{"compound": "clean W(110)", "system": "reaction HfCpCl3 → C5H4Cl3Hf* + H* (by C-H scission; HfCpCl3 = trichloro(cyclopentadienyl)hafnium), 1.13 nm² periodic slab model", "method": "r²SCAN+rVV10", "Bader charge of the reacting C atom at the transition state [e]": -0.50, "Bader charge of the reacting H atom at the transition state [e]": -0.13}
{"compound": "clean Cu(111)", "system": "reaction [C5H3N]H* + RuO4 → [C5H3N]ORuO2(OH)* at a full inhibitor layer of pyridine (bound by pyridine → C5H4N* + ½ H2; 4.7 per nm²), 1.48 nm² periodic slab model", "method": "r²SCAN+rVV10", "Bader charge of the reacting C atom at the transition state [e]": 0.21, "Bader charge of the reacting H atom at the transition state [e]": 0.08}